DFT results

formula  space group  system  theory  remark  result
clean Cu(111) surface  -  hexanethiol adsorbed, in-plane cell area 0.88 nm²  RPBE//r2SCAN+rVV10  not checked against measurements; crowded by its periodic images  energy of molecular adsorption, with negative values meaning bound 0.37 eV
substitutional Cl on the O site in amorphous Ga-Zn-O (Ga:Zn = 1:2)  -  O site, first-shell Zn at 1.90, 1.92, 1.95 and 2.04 Å in the undefected cell  HSE06  a learned potential made the glass; not checked against measurements; one site in one model; includes a lasting rearrangement of the glass  energy of reaction of ½Cl2 with the oxygen vacancy of charge 0 to give a filled site of charge +1 (Fermi level at the bottom of the conduction band, negative if energetically favourable) -1.43 eV; energy of reaction of ½Cl2 with the oxygen vacancy of charge +2 to give a filled site of charge +1 (Fermi level at the bottom of the conduction band, negative if energetically favourable) -2.23 eV
*MoF2 → *MoF + *F on Mo(110) predosed with carbon to 10.7 atoms nm⁻²  -  slab cell with a surface area of 1.12 nm²  harmonic transition-state theory on optB88-vdW//rev-vdW-DF2  the same calculation in rev-vdW-DF2 missed its lab check on clean surfaces' barriers; the surface itself rearranges; the layer rearranges into a lower form than its reference; the layer has a lower arrangement that the search missed; the layer rearranges into a higher form than its reference, and a lower one may exist; may include a further rebuilding of the surface; the saddle is mainly another motion than the bond's breaking  base-10 logarithm of the per-site reverse rate constant in s⁻¹ at 300 °C and unit coverages 11.5
CsCl-type RhIn  Pm-3m  r2SCAN structure  r2SCAN + spin-orbit coupling + Boltzmann transport with a constant mean free path  the same calculation in r2SCAN missed its lab check; the lattice has imaginary phonons at 295 K in one or more functionals; the mean Hall coefficient's sign depends on the scattering that is assumed  low-field Hall coefficient R_0 at T = 295 K -1.89 ×10⁻¹⁰ m³/C
the reaction MoCl4* + Si* → MoCl3* + SiCl* on Si-terminated hexagonal MoSi2(10-11)  -  -  r2SCAN+rVV10//rev-vdW-DF2  the same calculation in rev-vdW-DF2 missed its lab check; the surface itself rearranges  transition-state energy relative to the separately adsorbed reactants 0.58 eV
gas-phase dissociative electron attachment e⁻ + Se(OEt) → Se + OEt⁻  -  -  ωB97M-V//ωB97X-D3(BJ)  not checked against measurements  thermochemical onset at 0 K 0.79 eV
perovskite SrTiO3 supercell of 8 formula units with 1 Ti replaced by Al and another 1 by Ta  -  Pm-symmetry configuration, lowest in energy of those found, stress σ = 0, pseudocubic directions with c ≥ b ≥ a  PBEsol on r2SCAN+rVV10 geometries  not checked against measurements  mean Born effective charge Z*_aa of Ta 7.95 e; mean Born charge of tantalum in the b direction 7.96 e; average dynamical effective charge of tantalum in the c direction 6.17 e; mean Born effective charge Z*_aa of Al 4.09 e; mean Born charge of aluminum in the b direction 4.09 e; average dynamical effective charge of aluminum in the c direction 3.88 e
eta-TiNi3  P63/mmc  structure optimized with r2SCAN  r2SCAN + Boltzmann transport with a constant relaxation time  this method missed its lab check on Hall coefficients for a constant mean free path; a component's sign depends on the scattering that is assumed  ordinary low-field Hall coefficient R_H for B ∥ a at 295 K (negative for electrons) 21.9 ×10⁻¹⁰ m³/C; ordinary Hall coefficient R_0 in the low-field limit (T = 295 K, H ∥ c, negative for electrons) 59.7 ×10⁻¹⁰ m³/C; directional mean of the ordinary Hall coefficient for ω_cτ ≪ 1 at 295 K (R_H < 0 for electrons) 34.5 ×10⁻¹⁰ m³/C
α-cristobalite SiO2(101) surface with a single-silanol density of 4.9 nm⁻²  -  reaction O-HfBr3* + NH3 → O-HfBr2(NH2)* + HBr (co-reactant's ligand exchange; following O-H* + HfBr4 → O-HfBr3* + HBr; the grafted Hf is bonded to one O and one OH of the surface), in-plane supercell area 1.63 nm²  transition-state theory on RPBE//r2SCAN+rVV10  r2SCAN+rVV10 missed its lab check on barriers; the products lie above the transition state  log10 of the number of barrier crossings per second per free site from the gas at 1 Torr, 300 °C -6.9; log10 of the number of barrier crossings per second per free site from the gas at 1 Torr, 400 °C -5.7; log10(k/s⁻¹) from the adsorbed state at 100 °C -8.9; log10(k/s⁻¹) from the adsorbed state at 200 °C -4.4; log10(k/s⁻¹) from the adsorbed state at 300 °C -1.5; log10(k/s⁻¹) from the adsorbed state at 400 °C 0.6
reaction C2* → 2 C* on Si-terminated HfSi(210) (axes b < c < a)  -  -  RPBE//rev-vdW-DF2  not checked against measurements; the surface itself rearranges  reaction energy E_rxn, non-interacting separate adsorbates 1.58 eV
Si-Si bond cleavage in SiH(SiH3)(OH)-SiH3 (a cluster model of silicon) by OH⁻ in aqueous solution  -  explicit solvation by 3 further H2O, 1 mol dm⁻³ etchant, by an associative mechanism  PBE0-D3(BJ)/SMD//B3LYP-D4  this method missed its lab check  relative Gibbs energy of the pre-reactive complex (25 °C, separated reactants as zero) -15.8 kJ mol⁻¹; activation free energy from the separated reactants to the first transition state (Si–O bond formation) at 25 °C 39.9 kJ mol⁻¹; Gibbs free energy at 25 °C of adduct intermediate Int1 referenced to the infinitely separated reactants 20.9 kJ mol⁻¹; Gibbs free energy of TS2 (Si–Si bond cleavage) relative to the separated reactants at 25 °C 23.5 kJ mol⁻¹; G(INT2) − G(separated reactants) at 25 °C (bond broken, new group on the center) -0.2 kJ mol⁻¹; ΔG‡ for H transfer via TS3 measured from the separated reactants at 25 °C 1.4 kJ mol⁻¹
removal of one bromine atom from an isolated MoOBr4 molecule to leave MoOBr3  -  -  ωB97M-V//ωB97X-D3(BJ)  not checked against measurements  energy required to break the bond at T = 0 K 1.04 eV
the gas-phase ligand exchange WOCl4 + Al(CH3)3 → WO(CH3)Cl3 + Al(CH3)2Cl  -  -  ωB97X-D3(BJ)  -  TS entropy at 298 K and 1 bar relative to separated reactants (singlet pathway, step 1 of 2) -191.6 J/(mol K); zero-point energy contribution to the transition-state enthalpy relative to the separated reactants (singlet pathway, step 1 of 2) 8.6 kJ mol⁻¹
cubic Y2O3  Ia-3  V_{Y}, charge 0, spin 1/2, on the Y site with 6 O at a mean 2.28 Å, about C2 symmetry, nucleus: O with 4 Y at 2.29 to 2.31 Å, 2.87 Å from the atom with the most spin, mean of 2 alike  r2SCAN on HSE06 geometries  -  ¹⁷O NQCC 1.06 MHz; spin density integrated over the atom's Voronoi cell 0.024 electrons
RuAl  Pm-3m  Ni migration by the vacancy mechanism, on Ru's site, paired with a vacancy of Ru, rich limits set by the pure elements or spontaneous vacancies, ignoring other compounds  RPBE on r2SCAN geometries  the same calculation in r2SCAN missed its lab check; diffusion in real samples may be far faster  E_a for diffusion, equilibrium c_v, Ru-rich 3.70 eV; E_a for diffusion, equilibrium c_v, Al-rich 2.43 eV
one Rh atom on free-standing pristine monolayer 1T-HfSe2  -  -  rev-vdW-DF2 on r2SCAN+rVV10 geometries  the same calculation in r2SCAN+rVV10 missed its lab check  E_sheet + E_free atom − E_sheet+atom at the most stable site 4.68 eV